Crystal	Space group	Case	Method	Remark	Result
Ni2Mo3O8	P63mc	Nb substituting for Mo, on 1 of 6 sublattice sites	mTASK	doubtful: the cells may differ in a second way, such as a distortion that only some of them made, so their differences needn't come from the stated change	net spin moment of the cell 9.002 μB
Cd8Zn2SeS7Te2	C2	-	Stillinger-Weber (force field)	-	shear modulus (Hill average) 31.96 GPa; Young's modulus (Hill average) 81.60 GPa; highest zone-centre vibration of the computed cell 418.6 cm⁻¹; energy of mixing from Cd4ZnS4Te and Cd4ZnSe4Te in the Imm2 structure 4.443 meV/atom; Poisson's ratio (Hill average) 0.277; longitudinal speed of sound in a polycrystal 4.488 km/s
Au2CuSn3	P312	neutral Cu antisite on the Au site (next to 2 Cu and 6 Sn), 36 atoms per supercell	HSE06 hybrid DFT	-	density of states within about 0.4 eV of the Fermi level 0.321 states/eV per atom
Ba4N2BrI	C2/m	-	HSE06 hybrid DFT	doubtful	hole mass (harmonic mean over directions) 1.582 m_e
magnesium metasilicate post-perovskite	Cmcm	Se substituting for Si, dopant: Se, 25%	HSE06 hybrid DFT	-	lattice constant a 2.775 Å; lattice constant b 9.227 Å; lattice constant c 6.826 Å; mean distance from the doped site to its 6 nearest neighbours 2.002 Å; change in volume per atom 8.056 %
Mg2NbIr	F-43m	(110) facet, t_film = 18.0 Å	DFT (PBEsol)	-	surface energy 1.77 J/m²
CdHgS2	I-42d	(110) surface, 6.2 Å film	r2SCAN+SOC	-	theoretical smallest direct gap 1.613 eV
Ta3W2	I4/mmm	Re substituting for W, on 1 of 10 sublattice sites	DFT (PBEsol)	-	density of states within about 0.4 eV of the Fermi level 0.840 states/eV per atom
Sr2Ni4GeSi	P-3m1	-	HSE06 hybrid DFT	-	theoretical band gap 0.00 eV
Sr3AgIn	Cmcm	(001) facet, t_film = 11.3 Å	GAM	doubtful	density of states within about 0.2 eV of the Fermi level 1.033 states/eV per atom
SrPtO3	R-3	(10-11) facet, t_film = 9.2 Å	HISS	doubtful: it includes the strain energy of another functional's geometry	surface energy 1.53 J/m²
In2Si2TeS5	-	two-dimensional structure	DFT (PBEsol)	-	theoretical band gap 1.65 eV
YCuMnGe2	I-4m2	neutral Ge-site vacancy, 25 atoms per supercell	r2SCAN meta-GGA	-	density of states within about 0.4 eV of the Fermi level 0.391 states/eV per atom; spin polarisation near the Fermi level -21.43 %; net spin moment of the cell 20.21 μB; largest spin moment on one atom 4.056 μB
Ta3Mo2Fe	P4/mmm	(110) facet, t_film = 6.7 Å	DFT (PBEsol)	-	mean distance to the nearest neighbour 2.637 Å; distance between the film's outermost nuclei 4.456 Å; shortest distance between two atoms 2.458 Å
OsBiSe	P21/c	(010) facet, t_film = 6.4 Å	HSE06 hybrid DFT	-	electron affinity 4.24 eV
LaInZnTe3	P21/m	-	r2SCAN meta-GGA	-	electron effective mass 0.24 electron masses